Calculated properties

r2SCAN predicts that Hf<sub>2</sub>WAlGa<sub>2</sub> (C2/m) has a mean distance from Al to its 6 nearest neighbours of 2.622 Å and a mean distance from Ga to its 6 nearest neighbours of 2.624 Å.